Calculations on a neutral Fe vacancy (site 3 of 3) in Fe7Ir in I4/mmm (32-atom cell, Ir-rich) with SevenNet-l3i5 (machine-learned potential) yield a formation enthalpy of 1.27 eV. Calculations on a neutral vacant Ge site (Va_Ge) (site 1 of 5) in Sn₂Ge₅Se₂Te₅ in Cm, #8 (relative to the pure elements, supercell of 42 atoms) with r2SCAN (remark: doubtful) yield a formation enthalpy of 0.36 eV. Calculations on a neutral Pb-on-Ti antisite (Pb_Ti) in Pb₃Ti₂SnO₉ in Pmm2, #25 (relative to the pure elements, supercell of 30 atoms) with r2SCAN yield a formation enthalpy of 8.01 eV. Calculations on a neutral vacant Sn site (Va_Sn) in Tl₂Sn₂S₃ in C2/c, #15 (relative to the pure elements, supercell of 28 atoms) with HSE06 (remark: doubtful: it includes the strain energy of another functional's geometry) yield a formation enthalpy of 1.26 eV. Calculations on a neutral vacant Au site (Va_Au) in ScPtAu in I4mm, #107 (relative to the pure elements, supercell of 27 atoms) with HSE06 (remark: doubtful: it includes the strain energy of another functional's geometry) yield a formation enthalpy of 1.43 eV. Calculations on a neutral vacant Cd site (Va_Cd) in Mg₃Cd₂ZnTe₆ in P-4m2, #115 (relative to the pure elements, supercell of 48 atoms) with MACE-MPA-0+D3(BJ) (machine-learned potential) yield a formation enthalpy of 1.57 eV. Calculations on a neutral interstitial N atom (Nᵢ) in NbVB in I4/mmm, #139 (relative to the pure elements, supercell of 30 atoms) with PET-OMat-S (machine-learned potential) yield a formation enthalpy of 0.79 eV. Calculations on a neutral Ag interstitial in CaAgZnSi2 in I-4m2 (25-atom cell, from the pure elements) with PBEsol yield a formation enthalpy of 2.48 eV. Calculations on a neutral vacant Si site (Va_Si) (site 3 of 4) in SnSi₇Ge₈ in Amm2, #38 (relative to the pure elements, supercell of 48 atoms) with PBEsol (remark: doubtful: it relaxed to a cell whose proportions differ from the given one's by over 8%) yield a formation enthalpy of 2.63 eV. Calculations on a neutral Sn-on-Zn antisite (Sn_Zn) (site 2 of 3) in CdZn₃SnO₆ in R3m, #160 (relative to the pure elements, supercell of 33 atoms) with MACE-MPA-0 (machine-learned potential) yield a formation enthalpy of -0.49 eV. With LDA, we obtain for a neutral Hf vacancy (18-fold site) in Hf2Co12Si7 in P-6 (42-atom cell, from the pure elements) (remark: doubtful: it includes the strain energy of another functional's geometry) a formation enthalpy of 4.85 eV. Calculations on a neutral Cl vacancy in Fr2MoCl6 in Fm-3m (36-atom cell, from the pure elements) with r2SCAN+D3(BJ) (remark: doubtful: the cells may differ in a second way, such as a distortion that only some of them made, so their differences needn't come from the stated change) yield a formation enthalpy of 1.85 eV. Calculations on a neutral vacant Pd site (Va_Pd) (12-fold site) in Y₂Pd₆B in P4/mmm, #123 (relative to the pure elements, supercell of 36 atoms) with SevenNet-l3i5 (machine-learned potential) yield a formation enthalpy of 1.60 eV. Calculations on a neutral Zn vacancy (next to 3 Se and 1 Te) in Cd5Zn3Se2Te6 in R3m (48-atom cell, from the pure elements) with r2SCAN yield a formation enthalpy of 2.65 eV. With PET-OMat-S (machine-learned potential), we obtain for a neutral K self-interstitial (Kᵢ) in K₂AuSb in Cmcm, #63 (relative to the pure elements, supercell of 32 atoms) a formation enthalpy of 0.96 eV. With HSE06, we obtain for a neutral Ti-on-Te antisite in TiSbTe in C2/m (30-atom cell, from the pure elements) (remark: doubtful: it includes the strain energy of another functional's geometry) a formation enthalpy of 2.73 eV. Calculations on a neutral Mg-on-vanadium antisite (Mg_V) in Mg₂VO₃ in C2/m, #12 (relative to the pure elements, supercell of 48 atoms) with PBEsol yield a formation enthalpy of -2.33 eV. With AM05, we obtain for a neutral Ge-on-Au antisite (Ge_Au) (next to 6 Sb) in Au₄GeSb₃ in Pm-3m, #221 (relative to the pure elements, supercell of 32 atoms) (remark: doubtful: it includes the strain energy of another functional's geometry) a formation enthalpy of 0.17 eV. With PBEsol, we obtain for a neutral Cl vacancy in CsClF2 in Pnnm (32-atom cell, from the pure elements) a formation enthalpy of 2.04 eV. With AM05, we obtain for a neutral vacant Ni site (Va_Ni) in Ti₂Ni₂Ga in P4/mbm, #127 (relative to the pure elements, supercell of 30 atoms) (remark: doubtful: it includes the strain energy of another functional's geometry) a formation enthalpy of 1.20 eV. With r2SCAN, we obtain for a neutral vacant Se site (Va_Se) (next to 2 Sb and 1 Sc) in a sheet of ScSbSe₂Te (relative to the pure elements, supercell of 30 atoms) a formation enthalpy of 2.33 eV. With optB86b-vdW, we obtain for a neutral Sn-on-Pt antisite (Sn_Pt) (8-fold site) in Pt₂Ni₃Sn₄ in P3m1, #156 (relative to the pure elements, supercell of 36 atoms) (remark: doubtful: it includes the strain energy of another functional's geometry) a formation enthalpy of 1.76 eV. Calculations on a neutral vacant Cd site (Va_Cd) (next to 4 Se) in Cd₂HgSeTe₂ in P3m1, #156 (relative to the pure elements, supercell of 36 atoms) with HSE06 (remark: doubtful: it includes the strain energy of another functional's geometry) yield a formation enthalpy of 3.98 eV. With PBEsol, we obtain for a neutral Ni vacancy in SrNi2As2O8 in R-3 (52-atom cell, from the pure elements) a formation enthalpy of 1.64 eV.